- CdAgCu2 (P4/mmm, tetragonal): PET-OMAD-S (machine-learned potential) elastic tensor component C44 64.63 GPa, Poisson's ratio from the Hill-averaged bulk and shear moduli 0.358, polycrystalline P-wave velocity 4.112 km/s, speed of sound (shear waves, polycrystal) 1.936 km/s, Debye temperature from elastic constants 264.9 K
- In2ScAlN4 (P3m1, trigonal), on the lattice of In2GaAlN4: PET-MAD-S 1.6 (machine-learned potential) elastic tensor component C44 44.17 GPa
- Mg4ZnO5 (I4/mmm, tetragonal): MACE-MPA-0 (machine-learned potential) elastic tensor component C44 120.8 GPa, Poisson's ratio from the Hill-averaged bulk and shear moduli 0.231, polycrystalline P-wave velocity 8.346 km/s, speed of sound (shear waves, polycrystal) 4.939 km/s, Debye temperature from elastic constants 762.0 K
- In6GaSbAs6 (R3m): PET-OMat-S (machine-learned potential) elastic tensor component C44 22.69 GPa, Poisson's ratio from the Hill-averaged bulk and shear moduli 0.271, H_V (empirical estimate) 3.914 GPa, polycrystalline P-wave velocity 3.943 km/s, speed of sound (shear waves, polycrystal) 2.210 km/s, Debye temperature from elastic constants 236.4 K
- Na4LiF5 (R-3m, rhombohedral): SevenNet-l3i5 (machine-learned potential) elastic tensor component C44 29.98 GPa, Poisson's ratio from the Hill-averaged bulk and shear moduli 0.268, polycrystalline P-wave velocity 5.517 km/s, speed of sound (shear waves, polycrystal) 3.107 km/s, Debye temperature from elastic constants 448.9 K
- AuCuSn2 (P-6m2, hexagonal): PET-OMat-S (machine-learned potential) elastic tensor component C44 28.29 GPa
- chalcopyrite ZnGeSb2 (I-42d, tetragonal): PET-OMAD-S (machine-learned potential) elastic tensor component C44 32.67 GPa, Poisson's ratio from the Hill-averaged bulk and shear moduli 0.285, polycrystalline P-wave velocity 3.825 km/s, speed of sound (shear waves, polycrystal) 2.098 km/s, Debye temperature from elastic constants 229.1 K
- BaCaTi2O6 (P4mm): DFT (PBE) (remark: doubtful) elastic tensor component C44 32.05 GPa, hole conductivity effective mass (directional harmonic mean) 1.587 mₑ